Calculations on a surface Zr atom (bonded to 6 O, and to O of the adsorbate; 1.5 Å below the adsorbate-free surface's top heavy atom) beside the adsorbed product of the step (O)2Zr(C5H5)(NMe2)* + H2O → (O)2Zr(C5H5)(OH)* + HNMe2 (earlier: ZrCp(NMe2)3 binds at O-H and loses NMe2 as HNMe2, then the grafted group loses NMe2 as HNMe2 to another O-H) on monoclinic ZrO<sub>2</sub>(-111) hydroxylated to 4.5 bridged OH groups/nm² (surface concentration Γ = 0.75 nm⁻²) with r2SCAN ΔSCF on r2SCAN+rVV10 geometries (remark: its lab check passed, but had no case like this; the product may have lower forms; less sure for a transition metal in a compound) yield a core-level Zr 3d5/2 binding-energy shift (relative to the substrate's own line) of 0.05 eV, an initial-state part of the Zr 3d5/2 shift (relative to the substrate's own line) of -0.03 eV and a final-state (screening) part of the Zr 3d5/2 shift (relative to the substrate's own line) of 0.08 eV.